First-principles data

MACE-MPA-0 (machine-learned potential) gives BaTiSe₃ in P4mm, #99 (remark: without LO-TO splitting) a highest zone-center phonon of 283 cm⁻¹.
SevenNet-l3i5 (machine-learned potential) gives Nb7Pt in R-3m (remark: without LO-TO splitting) a highest zone-center phonon of 206 cm⁻¹.
PET-OMat-S (machine-learned potential) gives VNiSi3 in Cmmm (remark: doubtful: it relaxed to a cell whose proportions differ from the given one's by over 8%; without LO-TO splitting) a highest zone-center phonon of 523 cm⁻¹.
BLYP+D3 gives Rb2CdPbTe4 in I-42m (remark: without LO-TO splitting) a highest zone-center phonon of 159 cm⁻¹.
PET-OMat-S (machine-learned potential) gives CrRu₂MgZn in Pmmn, #59 (remark: without LO-TO splitting) a highest zone-center phonon of 332 cm⁻¹.
r²SCAN gives Eu2H3I in P-3m1 (remark: without LO-TO splitting) a highest zone-center phonon of 995 cm⁻¹.
HSE06 predicts that Ti₂Ni₄InGa in P4/mmm, #123 (remark: doubtful: it relaxed to a cell whose proportions differ from the given one's by over 8%; without LO-TO splitting) has a highest zone-center phonon of 272 cm⁻¹.
MACE-MPA-0 (machine-learned potential) predicts that InLiO2 in P63/mmc (remark: without LO-TO splitting) has a highest zone-center phonon of 835 cm⁻¹.
LDA gives Ag₃In₂ in P-3m1, #164 (remark: without LO-TO splitting) a highest zone-center phonon of 184 cm⁻¹.
r²SCAN gives Gd₂S₂Te in P-3m1, #164 (remark: without LO-TO splitting) a highest zone-center phonon of 273 cm⁻¹.
PET-MAD-S 1.6+D3(BJ) (machine-learned potential) gives HfPt₂S₃Se₃ in P3m1, #156 (remark: without LO-TO splitting) a highest zone-center phonon of 343 cm⁻¹.
PET-OMat-S (machine-learned potential) predicts that Sc2GaZn in Fm-3m (remark: without LO-TO splitting) has a highest zone-center phonon of 226 cm⁻¹.
MACE-MPA-0 (machine-learned potential) predicts that Ti₃ZrRu₄ in C2/m, #12 (remark: without LO-TO splitting) has a highest zone-center phonon of 274 cm⁻¹.
HISS predicts that KBiF₆ in R-3, #148 (remark: without LO-TO splitting) has a highest zone-center phonon of 609 cm⁻¹.
vdW-DF2 gives BePb₃S₄ in P-43m, #215 (remark: without LO-TO splitting) a highest zone-center phonon of 283 cm⁻¹.
MACE-MPA-0 (machine-learned potential) gives MnPt₂Ni₅ in Cmmm, #65 (remark: without LO-TO splitting) a highest zone-center phonon of 251 cm⁻¹.